compound, system, theory, remark, result
free pair of neutral argon and ruthenium atoms, "lowest electronic state found, head-on collision, by centre-of-mass energy", scalar-relativistic CCSD(T), not checked against measurements, internuclear separation at closest approach for E = 3000 eV 0.3855 Å
gaseous MoClBr⁺, "quartet, cation of: bromochloromolybdenum", ωB97X-D3(BJ), -, zero point energy (ZPE) 0.057 eV
CH3F adsorbed on Si-terminated tetragonal MoSi2(112), -, optB88-vdW//rev-vdW-DF2, the same calculation in rev-vdW-DF2 missed its lab check, "adsorption energy, with more negative values meaning stronger binding -0.26 eV; formation energy (gas-phase references: CH4, HF, H2) 0.81 eV"
Cl_O in amorphous In-Ga-Zn-O (In:Ga:Zn = 10:1:1), -, HISS, a learned potential made the glass; not checked against measurements; the sites that gave a value needn't be typical, standard deviation across sites of the reaction energy ΔE for V_O (q = 0) + ½Cl2 → filled vacancy (q = +1) at E_F = E_CBM 1.08 eV; standard deviation across sites of the reaction energy ΔE for V_O (q = +2) + ½Cl2 → filled vacancy (q = +1) at E_F = E_CBM 0.19 eV